Calculated properties

Formula	Space group	System	Theory	Result
rhombohedral Zr4N3	#160	+1.6% biaxial strain in the (0001) plane	DFT-LDA	strain energy per atom 9.169 meV/atom; average of the two in-plane principal stresses (tension taken as positive) 6.486 GPa
tetragonal Cu2CdHfSe4	#121	+1% uniaxial strain along [001], other dimensions held	MACE-MPA-0 (machine-learned potential)	strain energy per atom 0.550 meV/atom; uniaxial normal stress (compression negative) 0.694 GPa
GaAl4N5	I4/m	-4.5% uniaxial strain along [100], other dimensions held	PET-MAD-S 1.6 (machine-learned potential)	strain energy per atom 28.22 meV/atom; uniaxial normal stress (compression negative) -25.50 GPa
Pb3Si3N8	P-6	-1.6% biaxial strain in the (0001) plane	PET-MAD-S 1.6 (machine-learned potential)	strain energy per atom 4.972 meV/atom; average of the two in-plane principal stresses (tension taken as positive) -3.775 GPa
monoclinic Sr2YScAg4Zn4	#12	+1.12% shear strain between [001] and [010]	SevenNet-l3i5 (machine-learned potential)	strain energy per atom 0.180 meV/atom; shear stress component 0.220 GPa
Cd3ZnSSe3	P3m1	-0.75% uniaxial strain along [1-100]	DFT (r2SCAN)	strain energy per atom 0.230 meV/atom; uniaxial normal stress (compression negative) -0.302 GPa
monoclinic LiLu2NbO6	#14	-1.6% biaxial strain in the (010) plane	r2SCAN+SOC	strain energy per atom 3.151 meV/atom; average of the two in-plane principal stresses (tension taken as positive) -2.778 GPa
tetragonal Cu2HgTiS4	#121	+0.75% uniaxial strain along [100]	WC	strain energy per atom 0.130 meV/atom; uniaxial normal stress (compression negative) 0.270 GPa
orthorhombic YPtAlGe	#63	-4.5% biaxial strain in the (001) plane, other dimensions held	PET-OMAD-S (machine-learned potential)	strain energy per atom 63.69 meV/atom; average of the two in-plane principal stresses (tension taken as positive) -13.40 GPa
trigonal PbCdSnTe3	#156	+3.6% biaxial strain in the (0001) plane, other dimensions held	PET-OMat-S (machine-learned potential)	strain energy per atom 18.53 meV/atom; average of the two in-plane principal stresses (tension taken as positive) 2.140 GPa
SmAg2Ge2	I4/mmm	-1% biaxial strain in the (001) plane	MACE-MPA-0 (machine-learned potential)	strain energy per atom 1.594 meV/atom; average of the two in-plane principal stresses (tension taken as positive) -1.274 GPa
orthorhombic ordered Zn0.6Hg0.4S0.8Te0.2	#44	+1.6% biaxial strain in the (001) plane, other dimensions held	PET-MAD-S 1.6 (machine-learned potential)	strain energy per atom 4.788 meV/atom; average of the two in-plane principal stresses (tension taken as positive) 1.955 GPa